Calculated properties

According to r²SCAN-D4//ωB97X-D3(BJ), gaseous Nb(NtBu)Br2 (name: dibromo(tert-butylimido)niobium) (remark: not checked against measurements) has a vertical ionization energy of 7.78 eV, an adiabatic ionization energy of 7.38 eV, a vertical electron affinity of 1.40 eV, an adiabatic electron affinity of 1.71 eV and an anion vertical detachment energy of 1.90 eV.
According to RPBE + Boltzmann transport, TiPt8 (I4/mmm) (remark: the same calculation in r2SCAN missed its lab check) has an electron mean free path at 295 K, as ρλ over the phonon-limited resistivity (along a) of 5.85 nm, an electron mean free path at 295 K, as ρλ over the phonon-limited resistivity (along c) of 5.88 nm, a current-weighted electron mean free path at 295 K (along a) of 7.36 nm and a current-weighted electron mean free path at 295 K (along c) of 7.29 nm.
At the r²SCAN + Boltzmann transport with a constant mean free path level, La3MgBi5 (P63/mcm) (r2SCAN structure) (remark: this method missed its lab check; without dispersion, so weakly bound layers or chains may lie too far apart; the bands' parts of the mean Hall coefficient nearly cancel, so unequal scattering could change even its sign) shows an apparent carrier density from the size of the mean Hall coefficient at 295 K of 1.91 ×10²² cm⁻³ and a Hall mobility at 295 K per nm of mean free path of 1.06 cm²/(V s).
According to rev-vdW-DF2, the reaction Al(CH3CH(CH2)CH3)2(Me-amd)* → Al(CH3CH(CH2)CH3)(Me-amd)* + CH3CH(CH2)CH3* on Al/Sc-terminated Al3Sc(111) (Me-amd: N,N'-dimethylacetamidinate) has a Al-C distance in the transition state (breaking bond) of 2.89 Å, a magnitude of the transition state's imaginary frequency (rigid slab) of 93 cm-1, a net Bader charge on the adsorbate in the transition state of -1.40 e and a zero-point correction to the forward barrier of -0.04 eV.
According to r²SCAN-D4//ωB97X-D3(BJ), gaseous SiCl2(OiPr) (name: dichloro(isopropoxo)silicon) (remark: not checked against measurements) has a vertical ionization energy of 8.38 eV, an adiabatic ionization energy of 7.15 eV, a vertical electron affinity of 1.12 eV, an adiabatic electron affinity of 2.33 eV and an anion vertical detachment energy of 3.27 eV.
At the HSE06 on r²SCAN geometries level, an O atom (bonded to 1 In and 2 Ga; 2.68 Å from the defect) at an O vacancy (charge +2; the missing O was bonded to 1 In and 2 Ga; nearest metals Ga at 2.1 Å, Ga at 2.3 Å, Ga at 2.5 Å, In at 2.9 Å and Ga at 2.9 Å) in amorphous In-Ga-Zn-O (In:Ga:Zn = 1:4:1) (remark: such values missed their lab check; a learned potential made the glass) shows a quadrupole coupling C_Q of ¹⁷O of 5.90 MHz.
According to r²SCAN+rVV10//rev-vdW-DF2, BH2F adsorbed on the Mo(111) surface (remark: the same calculation in rev-vdW-DF2 missed its lab check) has an adsorption energy (negative if bound) of -2.25 eV and a formation energy (against BH3(g), HF(g) and H2(g)) of -3.67 eV.
According to r2SCAN, C at the coincidence interface of Ir(111) with N-terminated TiN(111) (one solute atom per 1.02 nm², matched at 16:13 surface cells, rotated by 13.9°, TiN strained by 0.8% and 0.8%) (remark: this method missed its lab check; an idealized interface, with no sites tried inside the TiN) has a Rice-Wang change in the work of separation per solute atom (negative if embrittling) (solute on the Ir fracture surface) of -1.14 eV and a change in the work of separation per area (solute on the Ir fracture surface) of -0.18 J/m².
At the B2GP-PLYP-D3(BJ)//ωB97X-D3(BJ) level, gaseous NFCl2 (name: dichlorofluoroamine) shows a vertical ionization energy of 11.14 eV.
At the PBEsol ΔSCF on r²SCAN+rVV10 geometries level, an N atom (in C6H18HfN3; bonded to 2 C and Hf; accepting an H bond from O; one of 2 alike) of the adsorbed product of the step O-H* + Hf(NMe2)4 → O-Hf(NMe2)3* + HNMe2 on am-HfO2 with a surface OH concentration of 6.7 per nm² (coverage 0.84 per nm²) (remark: its lab check passed, but had no case like this; one small patch, and a learned potential made the glass; the product may have lower forms) shows a core-level N 1s binding energy (from the vacuum level of the adsorbate-free surface, calibrated to one measured line) of 402.24 eV.
According to optB88-vdW//rev-vdW-DF2, the elementary step RuO4* → RuO3* + O* on O-covered Ru(0001) with 5.9 preadsorbed O atoms per nm² (1.02 nm² cell) (remark: the same calculation in rev-vdW-DF2 missed its lab check on clean surfaces' barriers; no saddle was found on the path) has an energy of the proposed path's top relative to the gas-phase reactant of -3.42 eV.
At the r²SCAN+rVV10 level, the reaction Ru(tmm)(CO)3 → Ru(tmm)(CO)2* + CO (Ru(tmm)(CO)3 = tricarbonyl(trimethylenemethane)ruthenium) at a full inhibitor layer of bis(dimethylamino)dimethylsilane (bound by SiMe2(NMe2)2 + H* → SiC4H12N* + C2H7N; 1.8 per nm²), less one molecule per cell, on amorphous Al2O3 film surface with an areal OH density of 7.2/nm² (1.11 nm² cell) (remark: an unconfirmed saddle; one patch of a glass that a learned potential made; the slab has a lower form) shows a reacting Ru-O distance at the transition state of 2.67 Å and a reacting Ru-C distance at the transition state of 2.51 Å.